Calculated properties

Formula & Symmetry & System & Method & Result \\
\hline
CaNi4O8 & R-3m & - & r2SCAN+U & mean atomic volume 11.9 A^3/atom \\
Cs8Mo3AsO16 & No. 2 & without spin polarization & r2SCAN+U & calculated bandgap energy 4.40 eV \\
Er2Pt9Ga3 & No. 15 & (11-1)-oriented surface & r²SCAN & surface energy γ 1.66 J/m2 \\
Rb16K16NaO8Cl15 & No. 3 & - & r2SCAN+rVV10 & net spin moment 0.00 Bohr magnetons per atom \\